Simulation summary

a-Si0.93Zr0.07O0.53N0.98 by r²SCAN (remark: a learned potential made the glass) -> low-frequency dielectric constant 8.01
a-Al2O3–SiO2 (68.1 mol% Al2O3, 31.9 mol% SiO2) by r2SCAN with HSE06's shift (remark: a learned potential made the glass) -> theoretical Tauc bandgap E_g 5.83 eV, n(633 nm) 1.645
a-TiO2–ZrO2 (85 mol% TiO2, 15 mol% ZrO2) by r²SCAN (remark: a learned potential made the glass) -> low-frequency dielectric constant 30.5
amorphous Al53Ge28Na14Ti5 oxide by r2SCAN+rVV10 (remark: a learned potential made the glass) -> dens. 3.470 g/cm^3, E-modulus 96.0 GPa, cation coordination number (mean) 4.66, average bond distance 1.919 angstrom, formation energy -2.65 eV atom⁻¹